DFT results

At the rev-vdW-DF2 level, Rh3CuNi4 (No. 123) shows a formation energy of 0.05 eV/atom.

At the MS1 level, Cu2In2STe3 (C2) shows a formation energy of -0.30 eV/atom.

According to r²SCAN, KScTe2 (P-3m1) has a formation energy of -1.48 eV/atom.

At the HSE level, Sc4InGaN6 (No. 10) shows a formation energy of -1.32 eV/atom.

According to GGA-PBEsol, In4NPAs2 (No. 115) has a formation energy of -0.02 eV/atom.

At the PET-OMat-S (machine-learned potential) level, MgCdB4C4 (P2/m) shows a formation energy of 0.04 eV/atom.

At the r2SCAN+rVV10 level, CsRbCu2BrCl3 (No. 8) (remark: doubtful: it includes the strain energy of another functional's geometry) shows a formation energy of -1.40 eV/atom.

At the SCAN+rVV10 level, Ba3Be3As2PH3 (No. 146) shows a formation energy of -0.83 eV/atom.

At the GGA-PBEsol level, CsKPdSi2 (No. 187) shows a formation energy of 0.03 eV/atom.

At the AM05 level, Y3ScAg6 (No. 38) (remark: doubtful: it includes the strain energy of another functional's geometry) shows a formation energy of -0.28 eV/atom.

According to HSE, TaAlSn (No. 74) has a formation energy of 0.02 eV/atom.

When YAlO3 (perovskite, Pnma) is measured, the formation enthalpy is -1813.4 kJ/mol (298 K). At the vdW-DF-C09 level, YAlO3 (No. 11) (remark: doubtful: it includes the strain energy of another functional's geometry) shows a formation energy of -3.48 eV/atom.

At the GGA-PBEsol level, Mo3Sn (No. 123) shows a formation energy of 0.26 eV/atom.

According to GGA-PBEsol, Ta5ZrCN2 (No. 156) has a formation energy of -0.93 eV/atom.

According to HSE, CsRbLi4Bi2 (No. 25) has a formation energy of -0.58 eV/atom.

In experiments on ZnSe (F-43m), the formation enthalpy is -159.1 kJ/mol (298 K). At the r2SCAN+D3(BJ) level, wurtzite ZnSe (No. 186) (remark: doubtful: it includes the strain energy of another functional's geometry) shows a formation energy of -0.83 eV/atom.

According to PET-OMAD-S (machine-learned potential), Ti2C (No. 60) has a formation energy of -0.68 eV/atom.

According to HSE, AlB2-type ScZn2 has a formation energy of -0.38 eV/atom.

According to HSE, HfTaGe (No. 46) has a formation energy of -0.57 eV/atom.

According to GGA-PBEsol, PtCuAl2 (No. 8) has a formation energy of -0.59 eV/atom.

At the PBEsol+D3(BJ) level, InGaNAs (Pm) (remark: doubtful: it includes the strain energy of another functional's geometry) shows a formation energy of 0.04 eV/atom.

According to GGA-PBEsol, ZrAl2B6 (No. 166) has a formation energy of -0.31 eV/atom.

At the r²SCAN level, Y4PSbBi2 (P2/m) shows a formation energy of -1.35 eV/atom.

At the r²SCAN level, Ru4PdSi5 (No. 123) shows a formation energy of -0.54 eV/atom.